Computed values

Calculations on a neutral native Mg interstitial in Cl6IrMgRb [P312] (27-atom cell) with LDA yield a calculated widest band gap in the vicinity of the Fermi level of 1.208 eV and a calculated highest occupied to lowest unoccupied eigenvalue gap of 1.208 eV.
With PET-OMat-S (machine-learned potential), we obtain for Mn2Se4Ti [Cm] an E_f of -0.72 eV/atom.
Calculations on Ti2VPd8 [C2/m] with SevenNet-0 (machine-learned potential) (remark: doubtful: it relaxed to a cell whose proportions differ from the given one's by over 8%; without LO-TO splitting) yield a highest-frequency Γ mode without LO–TO splitting of 205 cm⁻¹.
Calculations on the (001) O5Ti4 surface [I4/m] (4.1 Å film) with PBEsol+DMFT yield a largest long-lived d-shell local moment in the paramagnetic state of 0.145 Bohr magnetons, a max. instantaneous d moment of 1.408 Bohr magnetons and a quasiparticle mass enhancement factor m*/mb of 1.296.